Computed values

With HSE03, we obtain for phosphorus on the arsenic site in tilasite (CaMgAsO4F) (1-in-4 replacement) a calculated largest Eg near the Fermi energy of 6.194 eV and a calculated energy of the lowest unoccupied state relative to the highest occupied state of 6.194 eV.
With DFT (r2SCAN), we obtain for zinc on the magnesium site in MgPb2SnS4 in P-1 (1-in-4 replacement) (remark: doubtful: the cells may differ in a second way, such as a distortion that only some of them made, so their differences needn't come from the stated change) a calculated largest Eg near the Fermi energy of 1.332 eV and a calculated energy of the lowest unoccupied state relative to the highest occupied state of 1.332 eV.
Experiment gives undoped MgO (Fm-3m) a band gap of 7.83 eV. Calculations on nickel on the magnesium site in magnesium oxide in Fm-3m (1-in-27 replacement) with PBE0 yield a calculated largest Eg near the Fermi energy of 6.336 eV, a calculated energy of the lowest unoccupied state relative to the highest occupied state of 6.336 eV, a net magnetic moment of the simulation cell (spin only) of 2 μ_B and a largest atomic spin magnetic moment of 1.700 μ_B.
Calculations on sulfur on the oxygen site (next to 4 Lu) in Lu6WO12 in R-3 (dopant: S, 4.17%) with hybrid DFT (HSE06) yield a calculated largest Eg near the Fermi energy of 3.392 eV and a calculated energy of the lowest unoccupied state relative to the highest occupied state of 3.392 eV.
Calculations on Zr substituting for Ti in TiAuAl in F-43m (1 in 8) with hybrid DFT (HSE06) yield a calculated largest Eg near the Fermi energy of 1.053 eV and a calculated energy of the lowest unoccupied state relative to the highest occupied state of 1.053 eV.
In the lab, SiO2 (phase not stated) shows a band gap of 9.0 eV (300 K). With hybrid DFT (HSE06), we obtain for β-cristobalite silica in I-42d a calculated largest Eg near the Fermi energy of 7.596 eV and a calculated energy of the lowest unoccupied state relative to the highest occupied state of 7.596 eV.
Calculations on Cd4Hg3S6Se in P1 with DFT (r2SCAN) yield a calculated largest Eg near the Fermi energy of 0.546 eV and a calculated energy of the lowest unoccupied state relative to the highest occupied state of 0.546 eV.
Calculations on europium thiosilicate in P21/m with r²SCANh yield a calculated largest Eg near the Fermi energy of 1.393 eV, a calculated energy of the lowest unoccupied state relative to the highest occupied state of 1.393 eV and a largest atomic spin magnetic moment of 6.949 μ_B.
With hybrid DFT (HSE06), we obtain for gallium on the hafnium site in HfV2MoO10 in Pmn21 (1-in-4 replacement) a calculated largest Eg near the Fermi energy of 1.838 eV, a calculated energy of the lowest unoccupied state relative to the highest occupied state of 1.838 eV, a net magnetic moment of the simulation cell (spin only) of 1 μ_B and a largest atomic spin magnetic moment of 0.512 μ_B.
Calculations on Ca2BiI in R-3m with B3LYP yield a calculated largest Eg near the Fermi energy of 2.022 eV and a calculated energy of the lowest unoccupied state relative to the highest occupied state of 2.022 eV.
With TASK, we obtain for a neutral selenium-on-arsenic antisite defect in TlAsSe3 in P21 (calculated in a cell of 40 atoms) a calculated largest Eg near the Fermi energy of 0.918 eV and a calculated energy of the lowest unoccupied state relative to the highest occupied state of 0.000 eV.
With DFT-PBEsol, we obtain for K3PtH5 in P4/mbm a calculated largest Eg near the Fermi energy of 2.930 eV and a calculated energy of the lowest unoccupied state relative to the highest occupied state of 2.930 eV.
Calculations on LiTlSSe in I212121 with DFT-PBEsol yield a calculated largest Eg near the Fermi energy of 1.005 eV and a calculated energy of the lowest unoccupied state relative to the highest occupied state of 1.005 eV.
With DFT (r2SCAN), we obtain for gallium on the thallium site (site 1 of 2) in FrTlCl3 in R-3 (1-in-6 replacement) a calculated largest Eg near the Fermi energy of 1.522 eV and a calculated energy of the lowest unoccupied state relative to the highest occupied state of 1.522 eV.
In experiments on undoped ZnSnO3 (R3c), the band gap is 3.4 eV. Calculations on rhenium on the tin site in LiNbO3-type zinc metastannate (1-in-8 replacement) with DFT (r2SCAN) yield a calculated largest Eg near the Fermi energy of 1.698 eV and a calculated energy of the lowest unoccupied state relative to the highest occupied state of 0.301 eV.
Calculations on copper on the lithium site (site 1 of 3) in Li7TaO6 in R3 (1-in-28 replacement) with SOGGA11-X yield a calculated largest Eg near the Fermi energy of 6.525 eV and a calculated energy of the lowest unoccupied state relative to the highest occupied state of 6.525 eV.